Q: What does DFT-r2SCAN give for CsH₅P₂O₈ (P2₁/c)?
A: The electron m* at 10° relative to [101] is 0.52 m_0 and the m_e* perpendicular to that axis is 0.51 m_0.

Q: What does r²SCAN+U give for NiCu₂O₄ (C2/c)?
A: The electron eff. mass (13° off the (100) normal) is 3.9 m_0, the conduction-band effective mass along b is 6.0 m_0 and the electron mass 13° off the c-axis is 6.7 m_0.

Task: estimate the r²SCAN+rVV10 result for Na3ErCl6 (P21/c).
Answer: electron m* at 14° relative to [101̄] 4.0 m_0, electron m* at 22° relative to [101] 8.0 m_0 and conduction-band effective mass along b 9.8 m_0

Task: estimate the r²SCAN+U result for TcNiO₅ (C2/c).
Answer: electron mass 4° off the c-axis 0.98 m_0 and electron eff. mass (4° off the (100) normal) 20 m_0

Task: estimate the r²SCAN+rVV10 result for C₁₅H₁₇N₃O₄S (P2₁).
Answer: conduction-band effective mass at 3° from the a axis 45 m_0

Task: estimate the r²SCAN+rVV10 result for defect chalcopyrite Ga₂CdTe₄ (I4̄).
Answer: m_e* (∥ ab) 0.40 m_0 and electron effective mass along [001] 0.30 m_0

Q: What does DFT-r2SCAN give for MgSr₂H₆ (P3̄m1)?
A: The m_e* (∥ ab) is 0.40 m_0 and the electron effective mass along [001] is 0.54 m_0.

Task: estimate the DFT-r2SCAN result for InNa₂F₅ (Cmcm).
Answer: electron effective mass along the a axis 0.62 m_0, electron effective mass along [001] 0.65 m_0 and conduction-band effective mass along b 0.74 m_0

Task: estimate the r²SCAN+rVV10 result for C12H14Cl4CuF2N2 (P21/c).
Answer: conduction-band effective mass along b 2.1 m_0 and electron effective mass along [001] 2.2 m_0

Task: estimate the r²SCAN+U result for Sr2CoO4 (Cmce).
Answer: conduction-band effective mass along b 3.4 m_0 and electron effective mass along [001] 3.5 m_0

Task: estimate the r²SCAN+rVV10 result for BaPb2SnBr8 (P2/m).
Answer: conduction-band effective mass along b 0.34 m_0, electron mass 11° off the c-axis 0.76 m_0 and electron eff. mass (11° off the (100) normal) 2.8 m_0

Task: estimate the r²SCAN+rVV10 result for Li2YInBr6 (R3).
Answer: m_e* (∥ ab) 4.9 m_0 and electron effective mass along [001] 6.1 m_0